Q: What does B3LYP-D4/C-PCM with no outer waters give for aqueous [As(H2SiO4)(OH)2]⁻ (trigonal pyramidal, singlet, ligand bound by 1 O, protonated at O ×2; ligand, in any protonation state: silicate)?
A: The largest harmonic vibrational wave number ν̃ is 3822 cm^-1.

Q: What does G0W0@ωB97X-D3(BJ)//ωB97X-D3(BJ) give for gaseous SiF2(OSiH3) (name: difluoro(siloxo)silicon) (remark: not checked against measurements)?
A: The binding energy of the occupied level numbered 7 from the HOMO, degenerate sets counted once is 16.1 eV, the binding energy of the occupied level numbered 8 from the HOMO, degenerate sets counted once is 16.2 eV, the binding energy of the occupied level numbered 9 from the HOMO, degenerate sets counted once is 16.7 eV, the binding energy of the occupied level numbered 10 from the HOMO, degenerate sets counted once is 17.0 eV, the binding energy of the occupied level numbered 11 from the HOMO, degenerate sets counted once is 17.0 eV and the binding energy of the occupied level numbered 12 from the HOMO, degenerate sets counted once is 17.8 eV.

Task: estimate the r2SCAN with semicore states result for a Zn atom (bonded to 5 O at 1.94 to 2.40 Å) in amorphous Ga-Zn oxide (Ga:Zn = 1:2) (defect-free, quenched sample 3) (remark: such values missed their lab check; a learned potential made the glass).
Answer: ⁶⁷Zn quadrupolar coupling constant C_Q -22.8 MHz

Q: What does DFT-HSE06 give for V_O–F complex near the a-La2O3/a-SiO2 interface (3.1 Å into the amorphous La2O3 from interface 1) (remark: one site in one model; this method missed its lab check)?
A: The isotropic 139La hyperfine parameter at the most spin-polarized atom in charge state 0 is 154.8 MHz.

Q: What does DFT-HSE06 give for osmium replacing titanium (Os_Ti) in rutile (titanium(IV) oxide) (charge 0, spin 1, about D2h symmetry, nucleus: O with 3 Ti at 1.94 to 1.98 Å, 4.59 Å from the atom with the most spin, mean of 8 alike)?
A: The ¹⁷O Fermi contact term is -0.12 MHz, the anisotropic part b of the ¹⁷O hyperfine interaction (A∥ = a_iso + 2b) is -0.23 MHz, the oxygen-17 quadrupole coupling constant (QCC) is 1.74 MHz, the EFG asymmetry parameter η is 0.83, the net spin within the atom's Voronoi cell is 0.002 electrons and the spin-up minus spin-down p occupation in the atom's PAW sphere is 0.001 electrons.

Task: estimate the HSE06 on r2SCAN geometries result for an In atom (bonded to 5 O; to 6 O without the defect; 3.79 Å from the defect) at an O vacancy holding two H (charge 0; as two H on metals; the missing O was bonded to 2 In and 2 Ga; nearest metals Ga at 1.6 Å, Ga at 1.9 Å, In at 2.9 Å, In at 3.4 Å and In at 3.5 Å) in amorphous In-Ga-Zn oxide (In:Ga:Zn = 3:2:1) (remark: such values missed their lab check, which had only other elements; a learned potential made the glass; includes a lasting rearrangement of the glass).
Answer: QCC C_Q for In-115 272 MHz

Q: What does LAK with a full core hole on r2SCAN geometries give for an O atom (neighbours Ga at 1.80 Å (which has 4 O), Ga at 1.87 Å (5 O), Ga at 1.88 Å (5 O)) in amorphous ternary oxide containing gallium and zinc in a mole ratio of 1 to 1 (defect-free, quenched sample 2, 1 eV broadening, energy scale calibrated to ZnO's measured peak) (remark: not checked against measurements; a learned potential made the glass)?
A: The O K-edge absorption cross section at the 1st of 3 peaks is 1.01 Mb, the σ_abs at O K-edge peak 2 of 3 is 0.98 Mb and the O K-edge XAS peak height (absolute cross section, 3rd of 3 peaks) is 0.73 Mb.

Q: What does harmonic transition-state theory on rev-vdW-DF2 give for the reaction Cu(dmap)2* → Cu(dmap)* + dmap* on Al-terminated θ-CuAl2(001) (dmap: 1-dimethylamino-2-propoxide) (remark: this method missed its lab check on barriers; a bond is so stretched that an adsorbate may be little more than its pieces)?
A: The log10 of the forward rate constant in s⁻¹ at 200 °C is 10.7, the log10 of the forward rate constant in s⁻¹ at 300 °C is 11.0 and the log10 of the forward rate constant in s⁻¹ at 400 °C is 11.2.

Q: What does DFT-r2SCAN give for titanium disilicide (TiSi2) [Cmcm] (C49 structure, axes a < c < b, in shear on (010) along [100], other stresses relaxed) (remark: not checked against measurements; in r2SCAN an instability sets in before the peak)?
A: The engineering shear strain γ at the ideal shear strength is 21 %.

Task: estimate the DFT-r2SCAN result for a Ga atom (bonded to 4 O; 3.72 Å from the defect) at interstitial H (charge +1; as a hydroxyl; nearest metals Ga at 2.4 Å, Zn at 2.5 Å, Zn at 2.6 Å, Ga at 2.7 Å and Ga at 3.0 Å) in amorphous Ga-Zn oxide (Ga:Zn = 2:1) (remark: such values missed their lab check; a learned potential made the glass; includes a lasting rearrangement of the glass).
Answer: quadrupole interaction constant C_Q of the ⁷¹Ga nucleus 8.0 MHz and EFG asymmetry parameter η 0.60

Task: estimate the DFT-PBEsol result for the band of the O-H stretch of weakly hydrogen-bonded OH bonded to Si (the lower in wavenumber of 2 such; one mode per cell) at the reacting site before the step Al-O-H* + HfCl4 → Al-O-HfCl3* + HCl (earlier: AlMe3 monomer binds at O-H and loses Me as CH4, then H2O replaces the grafted group's Me with OH, releasing CH4 (twice)) on hydroxylated (101) face of α-cristobalite SiO2 with 4.9 OH nm⁻² present as single silanols (1.6 nm² cell).
Answer: d_avg of the bonds involved in the stretching mode 0.985 Å

Q: What does DD-PBE0 on HSE06 geometries give for gold replacing titanium (Au_Ti) in antiferrodistortive strontium titanium trioxide (charge 0, spin 1/2, about C1 symmetry, nucleus: Sr with 12 O at 2.62 to 2.97 Å, 3.38 Å from the atom with the most spin) (remark: this charge is never the stable one; some of the distortion may be the host's own)?
A: The ⁸⁷Sr quadrupolar coupling constant C_Q is 9.40 MHz and the net spin within the atom's Voronoi cell is -0.001 electrons.